First-principles data

We ran r²SCAN+rVV10//rev-vdW-DF2 on Ti(C6H6)2 adsorbed on Si-terminated C54-TiSi2(111) precovered with 13.2 H per nm² (1.82 nm² cell) (remark: the same calculation in rev-vdW-DF2 missed its lab check on clean surfaces; the surface itself rearranges; the layer rearranges into a lower form than its reference; the layer has a lower arrangement that the search missed; the search may have missed a lower arrangement of the layer; may include a further rebuilding of the surface; it binds differently on the clean surface) and found that its ΔΔE_ads vs. clean surface (positive = weaker binding) is 0.37 eV.

We ran r²SCAN on r²SCAN+rVV10 geometries on an unsupported 6-cation-layer Hf$_{0.5}$Zr$_{0.5}$O$_2$ (-111) slab cleaved from the monoclinic P21/c phase (Hf and Zr in alternate planes, bare, 1 Ca on Hf sites and 1 O vacancy per 44 Å² cell, dopants in the second cation layer) (remark: the same calculation in r2SCAN+rVV10 missed its lab check; includes a move of the O vacancy to the surface) and found that its segregation energy per Ca atom from the film center, negative if favored is -0.913 eV per Ca.

When an N atom (in C4H12NSi; bonded to 2 C and Si, and to Ti of the surface) of the adsorbed product of the step SiH2(NEt2)2 → SiH2(NEt2)* + NEt2* on clean TiN(100) slab (adsorption density 0.86 nm⁻²) is calculated with PBEsol ΔSCF on r²SCAN+rVV10 geometries (remark: not checked against measurements; the program warned about the relaxation's electronic state; the product may have lower forms; the hole is probably overscreened in this small cell), the core-level N 1s binding-energy shift (relative to N bonded to 2 C and Si in gaseous SiH2(NEt2)2, after adding the adsorbate-free surface's work function) is -0.80 eV.

We ran harmonic transition-state theory on rev-vdW-DF2 on the reaction Rh(CH3)(PF3)2* → Rh(PF3)2* + CH3* on Rh(100) (remark: this method missed its lab check on barriers; a bond is so stretched that an adsorbate may be little more than its pieces; the barrier may be far too high, as the path may not begin at the reactant's lowest pose) and found that its log10 k$_f$(200 °C) in s⁻¹ is 9.6, its log10 k$_f$(300 °C) in s⁻¹ is 10.2 and its log10 k$_f$(400 °C) in s⁻¹ is 10.6.

When the band of the Si-O stretch of O bonded to Mo and Si (mixed with the Mo-O stretch of O bonded to Mo and Si; rock of CH3 bonded to C; one mode per cell) at the reacting site after the step O-MoCl4* + AlEt3 → O-MoEtCl3* + AlEt2Cl (earlier: MoCl5 binds at O-H and loses Cl as HCl) on α-cristobalite SiO2(101) with 4.9 single silanols per nm² (1.6 nm² cell) is calculated with GGA-PBEsol (remark: another conformer than in r2SCAN+rVV10; the product may have lower forms), the d$_{avg}$ of the bonds involved in the stretching mode is 1.673 Å.

We ran HSE06 ΔSCF on r²SCAN geometries on an O atom (neighbours In at 2.08 Å (which has 5 O), In at 2.20 Å (6 O), In at 2.29 Å (5 O), In at 2.45 Å (6 O); 2.32 Å from the defect) at an O vacancy (charge +2; the missing O was bonded to 4 In; nearest metals In at 2.5 Å, In at 2.5 Å, In at 2.5 Å, In at 2.7 Å and In at 3.5 Å) in amorphous In2O3 (remark: not checked against measurements; a learned potential made the glass; without the cell's charged background, about 0.2 eV higher per unit of positive charge) and found that its O 1s binding energy relative to the average for oxygen in the defect-free film is 0.11 eV.

We ran PBEsol on r²SCAN geometries on interstitially incorporated Cr in amorphous InGaZnO$_4$ (+4 charge state, Fermi level at the middle of the gap, averaged over supercells using the most stable site in each) (remark: not checked against measurements; a learned potential made the glass; an electronic state is unsure) and found that its solution energy relative to bulk Cr is -3.54 eV and its solution energy relative to an isolated Cr atom is -8.29 eV.

We ran RPBE//rev-vdW-DF2 on the elementary step SiH$_3$Cl* → SiH$_2$Cl* + H* on the Cl-precovered (6.3 per nm²) Si-terminated PtSi(011) surface, axes b < a < c (A = 1.58 nm²) (remark: the surface itself rearranges) and found that its activation energy of the reverse reaction from the separately adsorbed products is 0.80 eV.